First-principles data

At the scalar-relativistic r2SCAN level, a free pair of neutral silicon and lead atoms (lowest-lying state found, unrestricted orbitals) shows a twice the total spin projection (2S_z) at 0.6 Å of 2, a twice the total spin projection (2S_z) at 0.7 Å of 0.00, a twice the total spin projection (2S_z) at 0.8 Å of 0.00, a twice the total spin projection (2S_z) at 0.9 Å of 0.00, a twice the total spin projection (2S_z) at 1 Å of 0.00 and a twice the total spin projection (2S_z) at 1.1 Å of 0.00.
At the r2SCAN with semicore states level, an O atom (bonded to 1 Ga and 2 Zn at 1.84 to 1.95 Å) in amorphous In-Ga-Zn-O (In:Ga:Zn = 2:2:1) (pristine, quenched model 5) (remark: such values missed their lab check; a learned potential made the glass; the sign means little, as η is near 1) shows a ¹⁷O quadrupole coupling C_Q (eQV_zz/h) of -3.50 MHz.